Calculated properties

monoclinic HfO2 in #14, interstitial N paired with interstitial H, total magnetic moment 0 μB for q = +2 and 1 μB for q = +1, metastable configuration at q = +2 by HSE06 + one-dimensional multiphonon theory (remark: one charge is never the lowest (negative U); one vibration describes it poorly; the host also self-traps holes; such values missed their lab check badly, and real capture can be far faster) → σp(T = 300 K) for direct multiphonon capture of a hole at a defect of charge +1 2.2e-18 cm², σp(T = 150 K) for direct multiphonon capture of a hole at a defect of charge +1 2e-19 cm², σp(T = 450 K) for direct multiphonon capture of a hole at a defect of charge +1 6.6e-18 cm², direct multiphonon rate coefficient for hole capture at T = 300 K into the defect with initial charge q = +1 1.4e-11 cm³/s, activation energy of the hole capture cross section near 300 K for charge state +1 0.08 eV
GaN, Sb dopant on a N site, total magnetization (μB): 1 for q = +3, 2 for q = +2 by HISS + one-dimensional multiphonon theory with HSE06 coupling (remark: the spin is unsure; a lower electronic state was found; one vibration describes it poorly; other routes probably dominate; such values missed their lab check badly, and real capture can be far faster) → direct nonradiative multiphonon electron capture cross section at T = 300 K, initial charge state +3 2.6e-19 cm²
4H-SiC in P63mc, Ti on Si's site, on the quasi-cubic site of Si, net spin 0 μB at charge 0 and 1 μB at charge -1 by HISS + one-dimensional multiphonon theory with HSE06 coupling (remark: such values missed their lab check badly, and real capture can be far faster) → direct nonradiative multiphonon electron capture cross section at T = 300 K, initial charge state 0 5.9e-17 cm²
β-Si3N4, interstitial Au, total magnetization (μB): 0 for q = +1, 1 for q = 0 by HISS + one-dimensional multiphonon theory with HSE06 coupling (remark: other routes probably dominate; such values missed their lab check badly, and real capture can be far faster) → direct nonradiative multiphonon electron capture cross section at T = 300 K, initial charge state +1 1e-19 cm²